Calculated properties

t-HfO$_2$ (space group P42/nmc) co-doped with 3.12% La and 3.12% Y on cation sites plus 1.56% compensating V_O per O site, unstressed, disorder represented by a single Hf$_{30}$LaYO$_{63}$ quasirandom cell
functional: DFT (PBEsol)
remark: not checked against measurements; the tetragonal cell is distorted, and is tetragonal only on average
mean optical permittivity: 5.11

cubic BAs [F-43m], interstitial P, charge +1, no free-carrier scattering, 1e20 defects/cm³
functional: HSE06 (partly with r2SCAN force constants) + T-matrix and Boltzmann transport
remark: the same calculation in r2SCAN missed its lab check on dopants that give free carriers; from a small supercell, whose images affect the defect strongly
reduction of the lattice thermal conductivity at 300 K: 95 %
added thermal resistivity at 300 K: 11 m K/kW

second transition state in the aqueous cleavage of the Si-O bond of SiH(CH3)2-OSiH3 (a cluster model of a silylated oxide or low-k film) by F⁻, 3 further explicit waters, etchant at 1 mol/L, associative path; at this point: Si-O breaks
functional: B3LYP-D4/C-PCM
Si-O distance (bond to the leaving group): 2.847 Å
magnitude of the imaginary frequency: 42 cm-1

bare AlN(10-10), band of the symmetric C-H stretch of CH3 bonded to N (6 modes per cell) at the reacting site after the step Hf(NMe2)4 → Hf(NMe2)3* + NMe2*, 0.9 nm² cell
functional: DFT (PBEsol)
remark: not checked against measurements; the product may have lower forms; rough, from few k-points
infrared intensity (per cell, summed over both in-plane directions): 500 km/mol

amorphous indium gallium zinc oxide with an atomic ratio of In:Ga:Zn = 3:2:1, metal atom (of those within 4 Å) whose 1s level changes most at an O vacancy (charge +2)
functional: r2SCAN ΔSCF
remark: not checked against measurements; a learned potential made the glass; without the cell's charged background, about 0.2 eV higher per unit of positive charge; most sites include a lasting rearrangement of the glass
core-level Zn 2p binding-energy shift (relative to its element's mean in the defect-free film, mean over 9 sites where that is Zn): 0.54 eV
core-level Zn 2p binding-energy shift (relative to its element's mean in the defect-free film, lowest of 9 sites where that is Zn): -0.03 eV
core-level Zn 2p binding-energy shift (relative to its element's mean in the defect-free film, highest of 9 sites where that is Zn): 1.34 eV
core-level Zn 2p binding-energy shift (relative to its element's mean in the defect-free film, mean over the 4 sites where it's bonded to 3 O): 0.77 eV
core-level Zn 2p binding-energy shift (relative to its element's mean in the defect-free film, mean over the 4 sites where it's bonded to 4 O): 0.41 eV

surface reaction Ir(acac)(CO)$_2$* -> Ir(CO)$_2$* + acac* on the (111) surface of Ir precovered with 6.2 CH$_3$ per nm², 1.61 nm² cell, acac: acetylacetonate
functional: harmonic transition-state theory on rev-vdW-DF2
remark: this method missed its lab check on clean surfaces' barriers; DFT didn't follow the whole path; may be too fast, as any rise to the separated fragments isn't counted
log10 of the forward rate constant in s⁻¹ (200 °C): -7.0
log10 of the forward rate constant in s⁻¹ (300 °C): -3.5
log10 of the forward rate constant in s⁻¹ (400 °C): -1.0
log10 of the reaction probability per collision from the gas (300 °C, if the layer doesn't block it): -8.8

bixbyite In$_2$O$_3$(111) with a bridging hydroxyl coverage of 3.4 OH/nm², reaction OH* + HCOOH → O2CH* + H2O (surface group's replacement), 1.78 nm² supercell
functional: RPBE//r2SCAN+rVV10
remark: not checked against measurements; the product isn't quite the equation's
reaction energy (from the separated reactants to the separated products): -0.44 eV
reaction energy (from the separated reactants to the adsorbed products, before desorption): -0.50 eV
desorption energy of the gaseous product: 0.06 eV

polar orthorhombic (space group No. 29) Hf$_{0.5}$Zr$_{0.5}$O$_2$ co-substituted with La (6.25% of cation sites) and Y (6.25% of cation sites) plus compensating O-site vacancies (3.12% of O sites), unstressed, disorder represented by a single Hf$_{14}$Zr$_{14}$La$_2$Y$_2$O$_{62}$ quasirandom cell
functional: r2SCAN+rVV10
remark: not checked against measurements
mean optical permittivity: 4.76